formula & space group & system & method & remark & result \\
\hline
Laves phase Mg2Ir3Si & - & (10-13) facet & DFT (r2SCAN) & - & specific surface energy 1.7 J/m^2 \\
CrMoF6 & R-3, No. 148 & temperature: 300 & r2SCAN+U+rVV10 & without scattering by spins & lattice thermal conductivity along the most conductive direction at 300 K (BTE, r2SCAN+U) 15.67 W/(m K); directionally averaged isotopically pure lattice thermal conductivity κ_lat at 300 K from the Boltzmann transport equation with r²SCAN+U 12.54 W/(m K); r2SCAN+U phonon thermal conductivity in the a direction at 300 K from Boltzmann transport theory 10.85 W/(m K); κ_lat,b (300 K, BTE, r²SCAN+U) 10.85 W/(m K); lattice thermal conductivity along the c axis at 300 K (BTE, r2SCAN+U) 15.67 W/(m K) \\
GeAs4 & R-3m, No. 166 & - & r2SCAN+rVV10 & - & enthalpy of formation 0.1 eV atom⁻¹ \\
Ti3TaIn2 & P4/mmm, No. 123 & - & DFT (r2SCAN) & - & magnetization M 0.0 Bohr magnetons per atom \\
Cu3GeS4 & Pmn2_1, No. 31 & - & r2SCAN+rVV10 & - & calculated bandgap energy 0.0 eV \\
AcAlS3 & Pnma, No. 62 & - & DFT (r2SCAN) & - & R(58.4 nm) from TDDFT 14.5 %; R(30.4 nm) from TDDFT 0.46 %; 1/α at 58.4 nm (TDDFT) 9.4 nm; 1/α at 30.4 nm (TDDFT) 127.9 nm \\
EuDy2Ta2WN6 & Cmcm, No. 63 & (010) facet & DFT (r2SCAN) & - & work function Φ 3.2 eV \\
Sc2S3 (discandium trisulfide) & C2/m, No. 12 & temperature: 300 & Boltzmann equation in r2SCAN & - & directionally averaged lattice thermal conductivity κ_L at 300 K from the r2SCAN phonon BTE 5.11 W/(m K); smallest principal value of the lattice thermal conductivity tensor at 300 K calculated with the r²SCAN functional 2.61 W/(m K); maximum-to-minimum directional phonon thermal conductivity ratio at 300 K from the r²SCAN functional 3.1; mode-averaged phonon linewidth normalized by frequency at 300 K with the r2SCAN meta-GGA 1.3 %; proportion of κ_L due to wave-like phonon tunnelling at 300 K (Boltzmann equation, r2SCAN) 8.16 % \\
NbMoO4 & P-42_1m, No. 113 & - & r2SCAN+U & - & maximum local magnetic moment 1.70 μB; saturation magnetization 0.00 T; energy of the lowest non-ferromagnetic order relative to the ferromagnetic state -47 meV per magnetic atom \\
TaOCl3 & P6_3/m, No. 176 & - & r2SCAN+rVV10 & - & rigidity modulus 15 GPa; Young's modulus (Y) 36 GPa \\
FeAl4N5 & I-4 & - & hybrid DFT (HSE06) & - & calculated bandgap energy 3.3 eV \\
BeZrN2 & P3m1, No. 156 & - & DD-RSH-CAM with spin-orbit coupling & - & calculated energy by which the lowest direct gap exceeds the band gap with the DD-RSH-CAM functional 0.68 eV \\
BiInO3 (bismuth indate) & R3c, No. 161 & - & DFT (r2SCAN) & without LO-TO splitting & maximum zone-center phonon frequency (no LO-TO splitting) 619 cm-1 \\
HgZn2AsI3 & Pmm2, No. 25 & - & DD-r2SCANH with spin-orbit coupling & - & calculated bandgap energy 2.2 eV \\
AgPbZrVO6 & R3m & - & DD-RSH-CAM with spin-orbit coupling & - & calculated energy by which the lowest direct gap exceeds the band gap with the DD-RSH-CAM functional 0.37 eV \\
Sr2PaP3 & C2/c, No. 15 & - & r2SCAN+rVV10 & - & wavenumber of the lowest optical phonon at the Γ point 84 cm-1; highest zone-centre vibrational frequency including the LO shift 319 cm-1; mean polar phonon frequency 145 cm-1 \\